First-principles data

In₆S₇ (P2₁/m)
functional: r2SCAN
highest phonon frequency: 317 cm-1
mean phonon frequency: 167 cm-1
Debye temperature of the mean phonon frequency: 319 K
widest phonon gap: 0 cm-1
zero point energy: 31.0 meV/atom
isochoric specific heat at 298 K: 0.332 J/(g K)

orthorhombic CuFe₂S₃
functional: r2SCAN
remark: without LO-TO splitting
highest zone-center phonon: 398 cm⁻¹

Ag₂Ga₂STe₃ (C2)
functional: r2SCAN+rVV10 and r2SCAN
largest clamped film e31f: 0.33 C/m²
largest harvesting figure: 1.1 GPa

BaFe₄O₇ (P6₃/m)
functional: r2SCAN+U
rms displacement along one axis at 298 K (Ba): 0.092 Å
rms displacement along one axis at 298 K (Fe): 0.069 Å
rms displacement along one axis at 298 K (O): 0.086 Å

AgF₁₀Hg₄ (C2/m)
functional: r2SCAN
remark: has imaginary modes; without LO-TO splitting
highest zone-center phonon: 450 cm⁻¹

Na₃O₄Sb (P2/c)
functional: r2SCAN
highest phonon frequency: 682 cm-1
highest longitudinal phonon frequency at gamma: 682 cm-1
mean phonon frequency: 325 cm-1
Debye temperature of the mean phonon frequency: 623 K
widest phonon gap: 0 cm-1
zero point energy: 60.4 meV/atom

BCa₂ClN₂ (Pnma), at a temperature of 600 K
functional: r2SCAN
cubic forces at classical thermal displacements percent of harmonic: 23
four phonon percent of heat carrying phonons scattering: 20
tunnelling percent of conductivity: 21

B₂NiW₂ (Immm)
functional: PBEsol + spin-orbit coupling
phonon-limited resistivity at 300 K: 39 μΩ cm

BeGeN2 (I-42d)
functional: r2SCAN
mean longitudinal polar phonon: 107 meV

Ba3ZrTi2O9 (P-3m1), holes
functional: HSE06 + spin-orbit coupling
Seebeck coefficient at 900 K (doping 1e+18 per cm³): 845 μV/K
Seebeck coefficient at 900 K (doping 1e+19 per cm³): 647 μV/K
Seebeck coefficient at 900 K (doping 1e+20 per cm³): 449 μV/K
Seebeck coefficient at 900 K (doping 1e+21 per cm³): 251 μV/K

Cd₃O₂S (Cc), at a temperature of 300 K
functional: r2SCAN
frequency below which heat is carried in 100 nm grains (50%): 51 cm-1
frequency below which heat is carried in 100 nm grains (90%): 123 cm-1

Cu₂S₂SeSi (Imm2), at a temperature of 600 K
functional: r2SCAN
median free path (heat carriers): 57 nm
median speed (heat carriers): 2.6 km/s
median lifetime (heat carriers): 19 ps

O₇Ti₂Y₂ (C2/m), n-type carriers
functional: HSE06 + spin-orbit coupling
remark: The electrons are so heavy that they may hop rather than move in bands, which the calculation assumes
highest power factor over relaxation time (300 K): 14 ×10¹⁰ W/(m K² s)
highest power factor over relaxation time (600 K): 14 ×10¹⁰ W/(m K² s)
highest power factor over relaxation time (900 K): 12 ×10¹⁰ W/(m K² s)

CrMoO₄ (I4₁md)
functional: r2SCAN+U and HSE06
strongest infrared line: 564 cm-1
strongest infrared line's intensity: 2050 km/mol
total infrared intensity: 7850 km/mol
highest polar longitudinal frequency: 787 cm-1

Cu₂P₂Th (P3̄m1), at a temperature of 600 K
functional: r2SCAN
lattice thermal conductivity: 3.3 W/(m K)
isotopically pure lattice thermal conductivity: 3.4 W/(m K)
lattice thermal conductivity in 100 nm grains: 2.7 W/(m K)
lattice thermal diffusivity: 1.5 mm²/s
isochoric heat capacity: 2.25 MJ/(m³ K)
heat capacity weighted anharmonic linewidth percent of frequency: 2.7

half-Heusler YPdSb (F-43m)
functional: r2SCAN
largest shear thickness coupling k2: 1.4 %
largest clamped film e31f: 0.37 C/m²
largest harvesting figure: 0.83 GPa

double perovskite LiO₆OsPr₂
functional: r2SCAN
remark: without LO-TO splitting
highest zone-center phonon: 707 cm⁻¹

C₂Cs₂Pt (P3̄m1), hole-type charge carriers
functional: r2SCAN + spin-orbit coupling
remark: The undoped crystal's own electrons and holes change the coefficient by 10 μV/K or more up to 10¹⁸ per cm³ at 900 K, and the second set's often at heavier doping and lower temperature too. Those values hang on the gap, and on giving electrons and holes the same relaxation time. r2SCAN usually makes a gap too narrow. HSE06 gives these bands a gap of 1.53 eV
Seebeck coefficient at 600 K (doping 1e+18 per cm³): 710 μV/K
Seebeck coefficient at 600 K (doping 1e+19 per cm³): 512 μV/K
Seebeck coefficient at 600 K (doping 1e+20 per cm³): 312 μV/K
Seebeck coefficient at 600 K (doping 1e+21 per cm³): 102 μV/K

As₄Ga₂MgSi (I4̄2m), at a temperature of 300 K
functional: r2SCAN
frequency below which heat is carried (50%): 48 cm-1
frequency below which heat is carried (90%): 108 cm-1

CrO₆PrTe (P3̄1c)
functional: r2SCAN+U
mean phonon frequency (Pr): 123 cm-1
mean phonon frequency (Cr): 328 cm-1
mean phonon frequency (Te): 260 cm-1
mean phonon frequency (O): 461 cm-1

AlAsO4 (P3121)
functional: r2SCAN
refractive indices for light polarised (across c): 1.596
refractive indices for light polarised (along c): 1.609
expt.: refractive index 1.596 (alarsite, at 589 nm, in the basal plane), refractive index 1.608 (alarsite, at 589 nm, along c)

BaHfO₆SrZr (P2₁)
functional: r2SCAN
refractive indices for light polarised (at θ = 1° from z and φ = 0° from x): 2.067
refractive indices for light polarised (along b): 2.068
refractive indices for light polarised (at θ = 89° from z and φ = 180° from x): 2.080

CrGeVO6 (P42nm), at 600 K
functional: r2SCAN+U
lattice thermal conductivity within one 100 nm grain (a): 4.4 W/(m K)
lattice thermal conductivity within one 100 nm grain (b): 4.4 W/(m K)
lattice thermal conductivity within one 100 nm grain (c): 4.5 W/(m K)

C₂NiSc (P4/nmm)
functional: r2SCAN
plasma energy (a): 3.9 eV
plasma energy (c): 3.9 eV